## Ba2Au5Ag5 (space group Pmmm)
DFT-r2SCAN results
lattice constant a: 4.575 Å
unit-cell parameter b: 5.760 Å
unit-cell parameter c: 10.22 Å

## SrBiSe2F, sheet
DFT-r2SCAN results
remark: doubtful: the cell's symmetry or starting geometry may have kept it from a lower structure
lattice constant a: 4.132 Å
distance between the outermost atomic planes: 11.82 Å

## tavorite FO4PV, Ti substituting for vanadium, 1 in 4
DFT-PBEsol results
lattice constant a: 7.196 Å
unit-cell parameter b: 7.237 Å
unit-cell parameter c: 7.210 Å
⟨d⟩ from the doped site to its 6 NNs: 1.917 Å
relative change in volume per atom: 1.145 %

## AlIn4P4Sb (space group Imm2)
DFT-HSE06 results
lattice constant a: 4.199 Å
unit-cell parameter b: 4.200 Å
unit-cell parameter c: 29.67 Å
ρ_calc: 4.645 g/cc
mean nearest-neighbour (NN) spacing: 2.542 Å
shortest interatomic distance: 2.430 Å